First-principles data

1. Y4GaScN6 (C2/m): r2SCAN (remark: doubtful: the cell and its end members may not have kept one structure) energy of mixing from Y5ScN6 and Ga5ScN6 in the C2/m structure 87.85 meV/atom